compound, symmetry, system, functional, remark, ⁶⁷Zn isotropic hyperfine interaction A_iso [MHz], ⁶⁷Zn anisotropic hyperfine constant b (A∥ = a + 2b) [MHz]
wurtzite ZnO, -, "nearest-neighbor N_O–Cu_Zn pair, charge -1, spin 1/2, about C3v symmetry, nucleus: Zn with 4 O at 1.95 to 1.99 Å, 3.22 Å from the atom with the most spin, mean of 6 alike", HSE, the isotropic part lacks core polarization, -0.92, 0.09
InGaZnO4, "P2/m, no. 10", "vanadium substitutional on Ga, Ga and Zn ordered in rows, charge 0, spin 1, about Cs symmetry, nucleus: Zn with 4 O at 1.98 to 2.00 Å, 3.18 Å from the atom with the most spin, mean of 2 alike", r2SCAN on HSE06 geometries, the isotropic part lacks core polarization, 5.73, 0.16